First-principles data

learned potential, on a structure that it relaxed and DFT didn't gives the (0001) surface of Ti2Al3N in P63/mmc (slab: large) a MLIP adsorption energy of Cl (MLIP-relaxed structure, no DFT relaxation) of -1.56 eV, an E_ads of OH (MLIP energy and geometry, no DFT relaxation) of -1.33 eV and a MLIP adsorption energy of Cl relative to that of OH (MLIP-relaxed structure, no DFT relaxation) of -0.23 eV. learned potential, on a structure that it relaxed and DFT didn't gives a Pt2MgSi(10-12) slab in P6_3/mmc (slab: large) a MLIP adsorption energy of Cl (MLIP-relaxed structure, no DFT relaxation) of -1.28 eV. learned potential, on a structure that it relaxed and DFT didn't gives a BiCdMg6(0001) slab in P-6m2 a MLIP adsorption energy of Cl (MLIP-relaxed structure, no DFT relaxation) of -1.06 eV, an E_ads of OH (MLIP energy and geometry, no DFT relaxation) of -1.59 eV and a MLIP adsorption energy of Cl relative to that of OH (MLIP-relaxed structure, no DFT relaxation) of 0.52 eV. learned potential, on a structure that it relaxed and DFT didn't predicts that a Cr3Ta3C(111) slab in Fd-3m has a MLIP adsorption energy of Cl (MLIP-relaxed structure, no DFT relaxation) of -2.76 eV, an E_ads of OH (MLIP energy and geometry, no DFT relaxation) of -2.20 eV and a MLIP adsorption energy of Cl relative to that of OH (MLIP-relaxed structure, no DFT relaxation) of -0.56 eV.